nickel monosilicide (NiSi) in No. 59 (on the lattice of NiAl) was studied in HSE06, where its lowest ω_opt(Γ) (< 0 if imaginary) equals 131.2 cm-1. Within OFR2, SrLa2AlC in P4/mmm is found to have an average volume per atom of 28.2 Å^3/atom. Within r²SCAN, WV in No. 227 is found to have a calculated bandgap energy of 0.00 eV. Within PBEsol, Zr4C2AsSe in No. 187 is found to have an average volume per atom of 16.0 Å^3/atom. HgCd2S2Te in No. 156 was studied in r²SCAN, where its D_calc equals 5.971 g/cm^3, its nearest-neighbor distance averaged over all atoms equals 2.595 Å, its lattice constant a equals 4.321 Å, its c-axis length equals 21.23 Å and its avg. NN distance at the Cd site (4 neighbors) equals 2.635 Å. Within r²SCAN, Sc2GeO in No. 194 is found to have a DOS within ~0.2 eV of EF of 0.481 states/eV per atom. Within HISS, Rh3NiGa2 in P-3m1 (+0.75% shear strain between [0001] and [11-20]) is found to have a calculated bandgap energy of 0.00 eV. Within r2SCAN+SOC, HfGa2Al3 in No. 115 is found to have an average volume per atom of 17.7 Å^3/atom. Within vdW-DF3-opt2, RuPt in No. 123 (+3.6% shear strain between [100] and [001]) (remark: without LO-TO splitting) is found to have a top zone-centre optical mode of 217 cm-1. Within PBEsol, MgLi2SiSe4 in No. 31 is found to have a ΔEf of -0.96 eV atom⁻¹. ZnInNO in No. 26 was studied in PET-MAD-S 1.6 (machine-learned potential), where its average volume per atom equals 13.8 Å^3/atom. MgAg2TiSe4 in No. 82 was studied in LDA, where its calculated bandgap energy equals 0.97 eV. Within r2SCAN+D3(BJ), SrAg2GaAl in No. 44 is found to have an average volume per atom of 21.7 Å^3/atom. Within WC, Rb4SSe in P4/mmm (-1% biaxial strain in the (001) plane) is found to have a strain energy per atom of 0.876 meV per atom and an avg. in-plane stress (+ = tension) of -0.324 GPa. KMgCuS2 in No. 13 (at 1.5 GPa) was studied in mBJ, where its calculated bandgap energy equals 2.83 eV. PbC2N2S2 in C2/c was studied in GLLB-SC, where its calculated bandgap energy equals 4.35 eV. PdPtSn2 in Pmn21 was studied in PBEsol, where its average volume per atom equals 19.1 Å^3/atom. Pt2AuAl in No. 123 was studied in optB86b-vdW, where its ΔEf equals -0.56 eV atom⁻¹. Within PBEsol, LaTlO3 in No. 194 is found to have a VRH shear modulus G of 41.45 GPa, a Young's modulus E in the Hill approximation of 111.9 GPa, an elastic constant C11 of 190.4 GPa, an elastic constant C12 of 99.00 GPa and an elastic constant C13 of 102.4 GPa. Within HSE06, BaSr2InO in No. 123 is found to have a ΔEf of -1.28 eV atom⁻¹. Ti3Mo2 in R-3m (-1% biaxial strain in the (0001) plane) was studied in HSE06, where its lowest ω_opt(Γ) (< 0 if imaginary) equals 151.7 cm-1. Na2In3Cl5 in No. 12 was studied in BLYP, where its hole conductivity effective mass (directional harmonic mean) equals 1.559 m0. LaZrPd2Ge2 in No. 164 was studied in SevenNet-0 (machine-learned potential), where its VRH shear modulus G equals 23.12 GPa, its Young's modulus E in the Hill approximation equals 64.34 GPa, its elastic constant C11 equals 161.0 GPa, its elastic constant C12 equals 109.1 GPa, its elastic constant C13 equals 77.55 GPa and its elastic constant C33 equals 96.72 GPa. Within PBEsol, GaAl2N3 in No. 164 (at 8 GPa) is found to have an average volume per atom of 8.4 Å^3/atom. K2SrSnTe4 in No. 121 was studied in PBEsol (remark: without LO-TO splitting), where its top zone-centre optical mode equals 175 cm-1. Within PBEsol+DMFT, Mn2Co3Tl in No. 65 (on the lattice of Mn2Co3Al) is found to have a calculated bandgap energy of 0.00 eV. Within HSE06, potassium chloride (KCl) in No. 194 is found to have a calculated bandgap energy of 5.98 eV. In the lab, KCl (Fm-3m) shows a band gap of 8.68 eV (from Wannier series limit, n=1 and 2 lines, optical exciton series). AlN in Fm-3m (-3.6% biaxial strain in the (001) plane, other dimensions held) was studied in HSE06, where its calculated bandgap energy equals 6.22 eV. Measurements on unstrained AlN (wurtzite, P63mc) find a band gap of 6.2 eV (300 K, direct). Zn2TeSe in Cm was studied in PBEsol, where its CBM effective mass equals 0.15 m0. Within HSE06+D3(BJ), InAl2Se3 in No. 12 (on the lattice of InAl2Te3) is found to have a lowest ω_opt(Γ) (< 0 if imaginary) of 47.42 cm-1. NiPtAu8 in P4/m was studied in r²SCAN, where its ΔEf equals 0.05 eV atom⁻¹. Within BEEF-vdW, MoSiGe in No. 153 is found to have an average volume per atom of 14.4 Å^3/atom.